DFT results

With DFT-r2SCAN, we obtain for Ca2AgInSe4 (I-42m) a volume per atom of 31.7 Å³/atom. Calculations on VGa3InSb5 (R3m, no. 160) with WC (remark: doubtful: it includes the strain energy of another functional's geometry) yield an enthalpy of formation of 0.08 eV atom⁻¹. With DFT-r2SCAN, we obtain for MnCs2I5Br (I4mm, no. 107) (remark: without LO-TO splitting) a highest phonon wavenumber at q = 0 (without LO–TO splitting) of 235 cm-1. Calculations on Sn2Ti (Fddd, no. 70) with DFT-HSE06 yield a theoretical energy gap of 0.00 eV.